Computed values

Crystal & Space group & Theory & C$_{33}$ [GPa] & C$_{44}$ [GPa] & ν$_{VRH}$ & Isotropic aggregate V$_{P}$ [km/s] & Polycrystalline transverse sound velocity [km/s] & θ$_{D}$ from elastic constants [K] \\
\hline
Ni3Ga & I4/mmm & hybrid DFT (HSE06) & 221.2 & 126.4 & 0.344 & 5.576 & 2.721 & 407.9 \\